Calculated properties

We ran DFT-r2SCAN on the (1 0 2) surface of RuP4 (P4_12_12, No. 92) and found that its γ_surf is 1.47 J/m².
When TaK3SeS3 (R3c, No. 161) is calculated with r²SCAN+rVV10, the compression modulus is 19 GPa.
We ran r²SCAN, quasi-harmonic to first order on Sn2ZrO6 (Cmmm, No. 65) and found that its αV/3 at 300 K (r2SCAN) is 3.1 10⁻⁶/K, its mean linear CTE (300–1000 K, r2SCAN) is 4.4 10⁻⁶/K, its mode-averaged Grüneisen parameter at 300 K calculated with the r²SCAN functional is 0.74 and its r2SCAN thermal pressure coefficient at 300 K is 1.87 MPa/K.
When InSc3S6 (R3, No. 146) is calculated with Boltzmann equation in r²SCAN, the r2SCAN BTE coherent share of κ_lat at 300 K is 10.02 %, the lattice thermal conductivity anisotropy ratio κ_max/κ_min at 300 K (BTE, r2SCAN) is 1.14, the κ_lat along the lowest-conductivity axis (T = 300 K, BTE, r²SCAN) is 2.75 W/(m K), the mean fractional phonon linewidth at T = 300 K from r²SCAN Boltzmann transport calculations is 2.32 % and the mean phonon thermal conductivity at 300 K calculated with the r2SCAN functional is 2.9 W/(m K).
We ran anisotropic Eliashberg theory in r²SCAN on Y3CO (Fddd, No. 70) (spin-orbit: if heavy) and found that its anisotropic Migdal–Eliashberg critical temperature Tc (r²SCAN, SOC-corrected where applicable) is 0.0 K.
We ran DFT-r2SCAN on MoAlO4 (C2/m, No. 12) and found that its average volume per atom is 9.8 Å³/atom.
We ran HSE06, with r²SCAN's spin-orbit correction on Ba2SrCaIn2Sb2O12 (P1) (wavelength: 266, thickness: 1200, diameter: 40, bias: 3, gap: HSE06, bands: semilocal) and found that its calculated bandgap of the photodiode absorber is 3.30 eV.
When MoLiOBr2F3 (P-1, No. 2) is calculated with the Bethe-Salpeter equation (on r²SCAN's bands), the BSE-calculated electron–hole binding energy of the lowest-lying spin-singlet exciton is 1.710 eV, the energy of the first bright exciton relative to the lowest singlet exciton is 266 meV, the energy spacing from the lowest singlet exciton (S1) to the first nondark one is 6 meV, the first bright exciton's total oscillator strength is 0.63 per nm³, the oscillator strength f of the lowest-energy bright exciton, maximized over light polarization is 1.9 per nm³ and the exciton singlet–triplet splitting is 466.9 meV.